First-principles data

| Compound | Symmetry | System | Theory | Remark | Result |
|---|---|---|---|---|---|
| InBeP | P4/nmm, #129 | in the unit cell of LiBeP | DFT-LDA | - | density of states within about 0.2 eV of the Fermi level 0.439 states/eV per atom |
| VSnS2Se2 | P3m1 | - | PBE+D3(BJ) | doubtful | density of states within about 0.2 eV of the Fermi level 0.252 states/eV per atom; spin polarisation near the Fermi level 76.79 % |
| MoPBr | P-6m2, #187 | P = 6 GPa | r2SCAN+rVV10 | - | density of states within about 0.2 eV of the Fermi level 0.760 states/eV per atom |
| NiCu2Zn | P4/mmm, #123 | - | DFT (PBEsol) | - | density of states within about 0.2 eV of the Fermi level 0.276 states/eV per atom; mean Fermi velocity 6.623 10⁵ m/s |
| LaIr2 | Fd-3m, #227 | +1.2% axial strain in the [110] direction | DFT (PBE) | doubtful | density of states within about 0.2 eV of the Fermi level 0.561 states/eV per atom |
| InBaF3 | Pm-3m, #221 | in the unit cell of LiBaF3 | rev-vdW-DF2 | - | density of states within about 0.2 eV of the Fermi level 0.669 states/eV per atom |
| Ru2CoNiAl4 | R-3m, #166 | - | DFT (PBE) | - | density of states within about 0.2 eV of the Fermi level 0.207 states/eV per atom |
| WMo | Cmmm | - | WC | - | density of states within about 0.2 eV of the Fermi level 0.542 states/eV per atom |
| Ta2WMoP4 | Pm, #6 | - | DFT (PBE) | - | density of states within about 0.2 eV of the Fermi level 0.467 states/eV per atom |
| FeMg2TaO6 | Fm-3m | - | DFT-LDA | - | density of states within about 0.2 eV of the Fermi level 0.327 states/eV per atom; spin polarisation near the Fermi level -96.91 %; largest spin moment on one atom 0.917 μB |
| CuHgO2 | P3m1, #156 | - | DFT (PBEsol) | - | density of states within about 0.2 eV of the Fermi level 0.786 states/eV per atom; mean Fermi velocity 1.933 10⁵ m/s |
| Si4CGe3 | Amm2, #38 | -1.5% axial strain in the [100] direction | vdW-DF-cx | - | density of states within about 0.2 eV of the Fermi level 0.123 states/eV per atom |
| VHf3N4 | R-3m, #166 | P = 1.5 GPa | vdW-DF-cx | - | density of states within about 0.2 eV of the Fermi level 0.446 states/eV per atom |
| TiVGe4 | F222, #22 | (001)-plane biaxial strain: -2.4%, cell clamped out of plane | DFT-LDA | - | density of states within about 0.2 eV of the Fermi level 0.356 states/eV per atom; mean in-plane stress, positive in tension -8.093 GPa |
| Ni2In5 | I4/mmm, #139 | P = 8 GPa | DFT (PBE) | doubtful | density of states within about 0.2 eV of the Fermi level 0.422 states/eV per atom |
| AgInSn | Imm2, #44 | - | DFT (PBE) | - | density of states within about 0.2 eV of the Fermi level 0.392 states/eV per atom; mean Fermi velocity 11.02 10⁵ m/s |